Calculated properties

Task: estimate the r2SCAN result for Li2PtSb (space group F-43m).
Answer: 300 K resistivity of 8-nm-wide square nanowires calculated with the r²SCAN functional 29.1 μΩ-cm

Q: What does r2SCAN give for Zr$_4$CN$_3$ (space group P6$_3$/mmc)?
A: The 300 K resistivity of 8-nm-wide square nanowires calculated with the r²SCAN functional is 19.3 μΩ-cm.

Task: estimate the r2SCAN result for intermetallic SrCuZn$_2$ (space group Cmcm).
Answer: 300 K resistivity of 8-nm-wide square nanowires calculated with the r²SCAN functional 20.8 μΩ-cm

Q: What does r2SCAN give for Sc$_3$As$_2$S (space group Immm)?
A: The 300 K resistivity of 8-nm-wide square nanowires calculated with the r²SCAN functional is 29.5 μΩ-cm.

Q: What does r2SCAN give for the magnesium cobalt germanide MgCoGe (space group P4/nmm)?
A: The 300 K resistivity of 8-nm-wide square nanowires calculated with the r²SCAN functional is 31.4 μΩ-cm.

Task: estimate the r2SCAN result for HfTiBe2Si2 (space group P-3m1).
Answer: 300 K resistivity of 8-nm-wide square nanowires calculated with the r²SCAN functional 46.0 μΩ-cm

Q: What does r2SCAN give for intermetallic PdAu$_3$Be$_4$ (space group R3)?
A: The 300 K resistivity of 8-nm-wide square nanowires calculated with the r²SCAN functional is 29.8 μΩ-cm.

Q: What does r2SCAN give for ordered ScIn$_{0.5}$Ga$_{0.5}$HfN (space group P3m1)?
A: The 300 K resistivity of 8-nm-wide square nanowires calculated with the r²SCAN functional is 20.5 μΩ-cm.